Task: estimate the transition-state theory on optB88-vdW//r2SCAN+rVV10 result for the reaction Mo(cht)(CO)3 → Mo(cht)(CO)2* + CO* (Mo(cht)(CO)3 = tricarbonyl(cycloheptatriene)molybdenum) at a full inhibitor layer of trimethoxy(propyl)silane (bound by Si(nPr)(OMe)3 → SiC5H13O2* + CH2O* + ½ H2; 2.0 per nm²) on bare W(110) (1.48 nm² cell, gas at 10 Pa) (remark: not checked against measurements; from a constrained structure, not a true saddle; the inhibitors move aside, over an unknown barrier; the product can fall back, so it assumes a further step that takes 1 s; with estimated vibrations).
Answer: log10 of the net rate per site in s⁻¹ at 150 °C, ignoring competing reactions -7.0, log10 of the net rate per site in s⁻¹ at 250 °C, ignoring competing reactions -7.8 and log10 of the net rate per site in s⁻¹ at 350 °C, ignoring competing reactions -9.4

Task: estimate the transition-state theory on optB88-vdW//r2SCAN+rVV10 result for the reaction SiMe3(NMe2) → SiMe3* + NMe2* (opening one of the surface's Si-O bonds; SiMe3(NMe2) = (dimethylamino)trimethylsilane) on amorphous SiO2 with 4.1 F per nm² (1.45 nm² cell, gas at 10 Pa) (remark: r2SCAN+rVV10 missed its lab check on sticking probabilities; an unconfirmed saddle; one patch of a glass that a learned potential made; the slab has a lower form; with estimated vibrations).
Answer: log10 of the net rate per site in s⁻¹ at 150 °C, ignoring competing reactions -7.9, log10 of the net rate per site in s⁻¹ at 250 °C, ignoring competing reactions -7.1, log10 of the net rate per site in s⁻¹ at 350 °C, ignoring competing reactions -6.5 and log10 of the net rate per site in s⁻¹ at 450 °C, ignoring competing reactions -6.2

Q: What does transition-state theory on rev-vdW-DF2//r2SCAN+rVV10 give for the reaction [C2H3O2]* + RuCpEt(CO)2 → [C2H3O2]Ru(C5H5)Et(CO)* + CO (RuCpEt(CO)2 = dicarbonyl(cyclopentadienyl)(ethyl)ruthenium) at a full inhibitor layer of acetic acid (bound by AcOH + NH2* → C2H3O2* + NH3; 4.3 per nm²), less one molecule per cell, on amorphous Si3N4, surface groups: 4.3 NH2/nm² + 4.3 NH/nm² (cell footprint 1.16 nm², gas pressure set to 10 Pa) (remark: not checked against measurements; an unconfirmed saddle; its edge-sharing tetrahedra may be unusually reactive; one patch of a glass that a learned potential made; the slab has a lower form; with estimated vibrations)?
A: The log10 of the net rate per site in s⁻¹ at 150 °C, ignoring competing reactions is -25.0, the log10 of the net rate per site in s⁻¹ at 250 °C, ignoring competing reactions is -20.8 and the log10 of the net rate per site in s⁻¹ at 350 °C, ignoring competing reactions is -17.9.

Q: What does transition-state theory on r2SCAN+rVV10 give for the reaction HfCl4 → HfCl3* + Cl* at a full inhibitor layer of benzotriazole (bound by benzotriazole → C6H5N3*; 1.9 per nm²) on Ru (0001), bare (cell footprint 1.57 nm², gas pressure set to 10 Pa) (remark: not checked against measurements; the product can fall back, so it assumes a further step that takes 1 s; with estimated vibrations)?
A: The log10 of the net rate per site in s⁻¹ at 150 °C, ignoring competing reactions is -2.1, the log10 of the net rate per site in s⁻¹ at 250 °C, ignoring competing reactions is -1.6 and the log10 of the net rate per site in s⁻¹ at 350 °C, ignoring competing reactions is -1.2.